1. MgPd3Cu2 [P-3m1], (10-10) surface, 3.7 Å film: hybrid DFT (HSE06) (remark: doubtful: the k-mesh, or the interpolation on it, may be too coarse) electron work function 4.55 eV
2. InGaPAs [P-4m2, #115], Sb-on-P substitution (next to 4 In), 1 in 8: DFT-PBEsol substitutional energy 0.71 eV
3. Ni$_{2}$Fe$_{2}$Co$_{2}$Pd [Pm, #6]: SevenNet-l3i5 (machine-learned potential) bulk modulus B 114 GPa
4. W$_{6}$Mo(100) surface [I4/mmm, #139], 6.3 Å film: DFT (r2SCAN) mean nearest-neighbour distance 2.598 Å, slab thickness between the outermost nuclei 4.513 Å, minimum nearest-neighbour distance 2.590 Å
5. ZrCoBC [P4/nmm], (100) surface, 10.1 Å film: optB86b-vdW density of electronic states g(E) within roughly 0.2 eV on either side of the Fermi level 0.504 states/eV per atom
6. MgNd$_{2}$Ni$_{2}$ [P4/mbm, #127]: DFT-PBEsol (remark: doubtful) density of electronic states g(E) within roughly 0.2 eV on either side of the Fermi level 2.664 states/eV per atom
7. NiCu$_{8}$Ga$_{6}$(10-11) surface [R-3, #148], 11.0 Å film: DFT (r2SCAN) electron work function 4.61 eV
8. Ru$_{2}$RhNi$_{2}$Al$_{5}$(110) surface [P4mm, #99], 6.3 Å film: hybrid DFT (HSE06) electron work function 4.81 eV
9. Ti$_{3}$VCo$_{4}$(110) surface [P4/mmm, #123], 8.3 Å film: DFT (r2SCAN) (remark: doubtful) net magnetic moment μ 0.25 Bohr magnetons per atom
10. GeBiSbTe4 [P2, #3], neutral Sb antisite on the Ge site (Sb_Ge) (6-fold site), periodic cell with 28 atoms: hybrid DFT (HSE06) calculated E$_{LUMO}$ − E$_{HOMO}$ 0.000 eV
11. LaRuFeP$_{2}$ [I-4m2, #119]: DFT-PBEsol density of electronic states g(E) within roughly 0.4 eV on either side of the Fermi level 0.602 states/eV per atom
12. RhSbSe [P2$_{1}$3, #198], Sn-on-Sb substitution, 1 in 16: hybrid DFT (HSE06) calculated largest eigenvalue gap in the neighborhood of the Fermi level 1.063 eV, calculated E$_{LUMO}$ − E$_{HOMO}$ 0.000 eV
13. In$_{3}$Al$_{2}$P$_{2}$As$_{3}$(100) surface [Imm2, #44], 6.2 Å film: DFT (r2SCAN) conduction band minimum below the vacuum level 4.69 eV
14. PdCu$_{6}$Zn [P-6m2, #187], Cd-on-Pd substitution, 1 in 6: r²SCAN+rVV10 (remark: doubtful: it includes the strain energy of another functional's geometry) substitutional energy 0.69 eV
15. UN2 [Fm-3m], (111) surface, 15.1 Å film: rSCAN conduction band minimum below the vacuum level 4.74 eV
16. MgMn4ZnSe6 [Amm2]: DFT-PBEsol density of electronic states g(E) within roughly 0.4 eV on either side of the Fermi level 0.345 states/eV per atom, spin polarization ratio near the Fermi energy -40.20 %, largest atomic spin magnetic moment 4.176 μ_B
17. YPt$_{6}$B$_{2}$ [P-31m, #162]: DFT-PBEsol density of electronic states g(E) within roughly 0.4 eV on either side of the Fermi level 0.314 states/eV per atom
18. Ag2SbAlTe4 [I-4], Zn substituting for Ag (site 2 of 2), 1 in 10: DFT (r2SCAN) a 6.511 Å, unit-cell parameter c 12.54 Å, average bond length at the dopant site (4 nearest neighbors) 2.622 Å, lattice volume change on a per-atom basis -2.357 %
19. Sr2Mg5In3 [P-4m2]: DFT (r2SCAN) (remark: doubtful) density of electronic states g(E) within roughly 0.4 eV on either side of the Fermi level 0.479 states/eV per atom
20. Ta$_{3}$MoC$_{2}$ [P3m1, #156], B-on-C substitution (next to 3 Mo and 3 Ta), 1 in 8: DFT-PBEsol density of electronic states g(E) within roughly 0.4 eV on either side of the Fermi level 0.330 states/eV per atom
21. HfRh6Ga [P4/mmm], neutral O interstitial, 32-atom cell: DFT (r2SCAN) density of electronic states g(E) within roughly 0.4 eV on either side of the Fermi level 0.718 states/eV per atom
22. Ca$_{3}$Mg$_{2}$Al(110) surface [P4/mmm, #123], 8.1 Å film: DFT (r2SCAN) electron work function 3.26 eV
23. VZrCN [R-3m], (11-20) surface, 6.2 Å film: DFT-PBEsol density of electronic states g(E) within roughly 0.2 eV on either side of the Fermi level 0.559 states/eV per atom
24. Fr2ThI6 [P-3m1]: DFT-PBEsol (remark: without LO-TO splitting) highest-frequency Γ mode without LO–TO splitting 149 cm^-1